Calculated properties

HSE06 predicts that monoclinic Te4 Tl4 Zr1 (110) (space group C2/m, No. 12) (thickness t = 4.0 Å) has an electron affinity of 3.32 eV.

HSEsol predicts that a two-dimensional (2D) nanosheet of monoclinic Al1 Li1 P2 S6 (space group C2/c, No. 15) (2L) has an electron affinity of 3.32 eV.

r²SCAN predicts that orthorhombic Ge1 Li2 O4 Zn1 (110) (space group Pmn2_1, No. 31) (thickness t = 8.2 Å) has an electron affinity of 2.54 eV.

HSE06 gives monoclinic HfO2 (110) (thickness t = 3.6 Å) an electron affinity of 2.06 eV. Measurements on HfO2 (phase not stated) find an electron affinity of 2.7 eV.

PBEsol gives monoclinic F2 H3 K5 (110) (space group C2/m, No. 12) (thickness t = 14.6 Å) an electron affinity of 0.86 eV.

r²SCAN+D3(BJ) gives tetragonal ordered AlP0.5Sb0.5 (110) (space group I-42d, No. 122) (thickness t = 4.1 Å) an electron affinity of 3.65 eV.

HSE06 predicts that trigonal Ir1 K1 S2 (11-20) (space group P-3m1, No. 164) (thickness t = 14.7 Å) has an electron affinity of 2.38 eV.

HSE06 predicts that orthorhombic Ca1 Sn2 Te3 (010) (space group Immm, No. 71) (thickness t = 9.4 Å) has an electron affinity of 3.37 eV.

r²SCAN predicts that trigonal ordered Hg0.25Zn0.75S0.75Te0.25 (11-20) (space group P3m1, No. 156) (thickness t = 6.0 Å) has an electron affinity of 3.81 eV.

HSE06+D3(BJ) gives a two-dimensional (2D) nanosheet of monoclinic Hf1 S1 Se1 (space group C2/m, No. 12) (5L) an electron affinity of 5.00 eV.

LDA predicts that monoclinic ordered Hg0.5Zn0.5S0.5Se0.5 (010) (space group Pm, No. 6) (thickness t = 18.1 Å) has an electron affinity of 5.05 eV.

AM05 predicts that monoclinic Ag1 Ga1 Te3 Zn1 (010) (space group Cm, No. 8) (thickness t = 8.7 Å) has an electron affinity of 3.41 eV.

r²SCAN gives tetragonal Cl5 Cs2 F1 Ir1 (100) (space group I4mm, No. 107) (thickness t = 3.6 Å) an electron affinity of 5.47 eV.

r²SCAN gives hexagonal Cu1 P1 Sr1 (11-20) (space group P-6m2, No. 187) (thickness t = 10.1 Å) an electron affinity of 2.84 eV.

r²SCAN+D3(BJ) predicts that trigonal C1 F2 Y2 (11-20) (space group P-3m1, No. 164) (thickness t = 5.4 Å) has an electron affinity of 2.24 eV.

HSE06+D3 gives a two-dimensional (2D) nanosheet of triclinic Re1 Te2 (space group P-1, No. 2) (2L) an electron affinity of 3.64 eV.